DFT results

1. HfPd (Cmcm): r²SCAN unsigned quadrupole coupling constant (QCC) of Pd 168 MHz, position of the highest-frequency peak in the palladium NQR spectrum 49.5 MHz
2. SrCaGaGeN (P21/m, #11): r²SCAN unsigned quadrupole coupling constant (QCC) of Ca 1.52 MHz, position of the highest-frequency peak in the calcium NQR spectrum 0.306 MHz, EFG tensor eigenvalue Vzz for Ga 17.1 ×10²¹ V/m², ηQ(Ga) 0.37, unsigned quadrupole coupling constant (QCC) of Ga 70.8 MHz, position of the highest-frequency peak in the gallium NQR spectrum 36.2 MHz
3. Sr2CuTe2F2 (P-4m2, #115): r²SCAN unsigned quadrupole coupling constant (QCC) of Cu 13.3 MHz, position of the highest-frequency peak in the copper NQR spectrum 6.64 MHz, EFG tensor eigenvalue Vzz for Te -18.3 ×10²¹ V/m², ηQ(Te) 0.63
4. K2Mg(SeO4)2·6H2O (P21/c): r²SCAN unsigned quadrupole coupling constant (QCC) of Mg 5.61 MHz, position of the highest-frequency peak in the magnesium NQR spectrum 1.67 MHz, EFG tensor eigenvalue Vzz for Se -1.70 ×10²¹ V/m², ηQ(Se) 0.63
5. KHg2AlS4 (I222, #23): r²SCAN+rVV10 unsigned quadrupole coupling constant (QCC) of Al 0.614 MHz, position of the highest-frequency peak in the aluminum NQR spectrum 0.183 MHz, EFG tensor eigenvalue Vzz for S 13.1 ×10²¹ V/m², ηQ(S) 0.75, unsigned quadrupole coupling constant (QCC) of S 22.0 MHz, position of the highest-frequency peak in the sulfur NQR spectrum 12.0 MHz
6. RbLiCeBr6 (P-31c, #163): r²SCAN+rVV10 unsigned quadrupole coupling constant (QCC) of Br 58.3 MHz, position of the highest-frequency peak in the bromine NQR spectrum 30.4 MHz
7. BaMgS2 (P21/c, #14): r²SCAN+rVV10 unsigned quadrupole coupling constant (QCC) of Mg 4.93 MHz, position of the highest-frequency peak in the magnesium NQR spectrum 1.40 MHz
8. Ba2MgAu4In3 (P-4m2, #115): r²SCAN unsigned quadrupole coupling constant (QCC) of Mg 7.34 MHz, position of the highest-frequency peak in the magnesium NQR spectrum 2.20 MHz
9. inverse weberite ZnFeF5·2H2O: r²SCAN+U unsigned quadrupole coupling constant (QCC) of H 0.259 MHz, position of the highest-frequency peak in the hydrogen NQR spectrum 0.204 MHz
10. C13H15NO5S (P-1, #2): r²SCAN+rVV10 unsigned quadrupole coupling constant (QCC) of S 6.54 MHz, position of the highest-frequency peak in the sulfur NQR spectrum 3.27 MHz
11. MgZn3Al3 (P63/m): r²SCAN unsigned quadrupole coupling constant (QCC) of Zn 6.86 MHz, position of the highest-frequency peak in the zinc NQR spectrum 2.00 MHz, EFG tensor eigenvalue Vzz for Al -0.39 ×10²¹ V/m², ηQ(Al) 0.88, unsigned quadrupole coupling constant (QCC) of Al 1.40 MHz, position of the highest-frequency peak in the aluminum NQR spectrum 0.376 MHz
12. BaCaRu2Ge2 (P4mm, #99): r²SCAN unsigned quadrupole coupling constant (QCC) of Ca 0.261 MHz, position of the highest-frequency peak in the calcium NQR spectrum 0.056 MHz, EFG tensor eigenvalue Vzz for Ru 7.38 ×10²¹ V/m², ηQ(Ru) 0.09, unsigned quadrupole coupling constant (QCC) of Ru 82.1 MHz, position of the highest-frequency peak in the ruthenium NQR spectrum 24.6 MHz
13. CdSnBi2 (I-42d): r²SCAN+rVV10 unsigned quadrupole coupling constant (QCC) of Bi 521 MHz, position of the highest-frequency peak in the bismuth NQR spectrum 84.0 MHz
14. NiScF5 (C2/c, #15): r²SCAN+U unsigned quadrupole coupling constant (QCC) of Sc 29.7 MHz, position of the highest-frequency peak in the scandium NQR spectrum 6.10 MHz
15. C11H11ClN2O6S (P-1, #2): r²SCAN+rVV10 unsigned quadrupole coupling constant (QCC) of Cl 1.86 MHz, position of the highest-frequency peak in the chlorine NQR spectrum 0.932 MHz
16. Cs2NaCaBr5 (Cmc21, #36): r²SCAN+rVV10 unsigned quadrupole coupling constant (QCC) of Ca 1.30 MHz, position of the highest-frequency peak in the calcium NQR spectrum 0.278 MHz
17. Ni2ZnSi (P4/mmm, #123): r²SCAN unsigned quadrupole coupling constant (QCC) of Zn 1.02 MHz, position of the highest-frequency peak in the zinc NQR spectrum 0.307 MHz, EFG tensor eigenvalue Vzz for Si -0.88 ×10²¹ V/m², ηQ(Si) 0.00
18. TaCuSn2 (P4/nmm, #129): r²SCAN unsigned quadrupole coupling constant (QCC) of Cu 2.97 MHz, position of the highest-frequency peak in the copper NQR spectrum 1.49 MHz
19. ZnScInTe3 (P21/m): r²SCAN+rVV10 unsigned quadrupole coupling constant (QCC) of Sc 4.85 MHz, position of the highest-frequency peak in the scandium NQR spectrum 1.00 MHz, EFG tensor eigenvalue Vzz for In 4.39 ×10²¹ V/m², ηQ(In) 0.14, unsigned quadrupole coupling constant (QCC) of In 82.0 MHz, position of the highest-frequency peak in the indium NQR spectrum 13.6 MHz
20. HfCo4As2 (P42/mnm, #136): r²SCAN unsigned quadrupole coupling constant (QCC) of Co 26.5 MHz, position of the highest-frequency peak in the cobalt NQR spectrum 5.25 MHz, EFG tensor eigenvalue Vzz for As -2.59 ×10²¹ V/m², ηQ(As) 0.69, unsigned quadrupole coupling constant (QCC) of As 19.4 MHz, position of the highest-frequency peak in the arsenic NQR spectrum 10.5 MHz
21. AlTa(PO4)2(SO4) (Cc, #9): r²SCAN unsigned quadrupole coupling constant (QCC) of Ta 1415 MHz, position of the highest-frequency peak in the tantalum NQR spectrum 294 MHz, EFG tensor eigenvalue Vzz for S -2.90 ×10²¹ V/m², ηQ(S) 0.28, unsigned quadrupole coupling constant (QCC) of S 4.86 MHz, position of the highest-frequency peak in the sulfur NQR spectrum 2.46 MHz
22. Sc2Ni2Pd (P4/mbm, #127): r²SCAN unsigned quadrupole coupling constant (QCC) of Ni 23.1 MHz, position of the highest-frequency peak in the nickel NQR spectrum 11.7 MHz, EFG tensor eigenvalue Vzz for Pd 7.33 ×10²¹ V/m², ηQ(Pd) 0.00, unsigned quadrupole coupling constant (QCC) of Pd 117 MHz, position of the highest-frequency peak in the palladium NQR spectrum 35.1 MHz
23. C20H12B2Br2 (P21/c): r²SCAN+rVV10 unsigned quadrupole coupling constant (QCC) of Br 296 MHz, position of the highest-frequency peak in the bromine NQR spectrum 154 MHz
24. PdPtBi2 (P-3m1, #164): r²SCAN unsigned quadrupole coupling constant (QCC) of Bi 36.6 MHz, position of the highest-frequency peak in the bismuth NQR spectrum 6.10 MHz
25. Ba6BiAs2Br3 (C2/m, #12): r²SCAN+rVV10 unsigned quadrupole coupling constant (QCC) of As 24.2 MHz, position of the highest-frequency peak in the arsenic NQR spectrum 12.2 MHz
26. CoPtAl2 (P4/mmm, #123): r²SCAN unsigned quadrupole coupling constant (QCC) of Al 0.234 MHz, position of the highest-frequency peak in the aluminum NQR spectrum 0.070 MHz
27. Sc3Mg3Pd2 (P-62m, #189): r²SCAN unsigned quadrupole coupling constant (QCC) of Mg 7.45 MHz, position of the highest-frequency peak in the magnesium NQR spectrum 2.07 MHz, EFG tensor eigenvalue Vzz for Pd 7.27 ×10²¹ V/m², ηQ(Pd) 0.00, unsigned quadrupole coupling constant (QCC) of Pd 116 MHz, position of the highest-frequency peak in the palladium NQR spectrum 34.8 MHz
28. KGeAs (P63mc, #186): r²SCAN+rVV10 unsigned quadrupole coupling constant (QCC) of Ge 48.5 MHz, position of the highest-frequency peak in the germanium NQR spectrum 8.08 MHz, EFG tensor eigenvalue Vzz for As -10.8 ×10²¹ V/m², ηQ(As) 0.00, unsigned quadrupole coupling constant (QCC) of As 81.1 MHz, position of the highest-frequency peak in the arsenic NQR spectrum 40.5 MHz
29. ordered Ba0.5Ca0.5Sn3 (P-6m2, #187): r²SCAN unsigned quadrupole coupling constant (QCC) of Ca 0.565 MHz, position of the highest-frequency peak in the calcium NQR spectrum 0.121 MHz
30. C15H13ClN2O (P21, #4): r²SCAN+rVV10 unsigned quadrupole coupling constant (QCC) of Cl 67.4 MHz, position of the highest-frequency peak in the chlorine NQR spectrum 33.8 MHz
31. C7H9CoNO7 (P-1, #2): r²SCAN+U+rVV10 unsigned quadrupole coupling constant (QCC) of Co 105 MHz, position of the highest-frequency peak in the cobalt NQR spectrum 20.2 MHz
32. CsK2OsO4 (I-4m2, #119): r²SCAN unsigned quadrupole coupling constant (QCC) of O 6.19 MHz, position of the highest-frequency peak in the oxygen NQR spectrum 1.84 MHz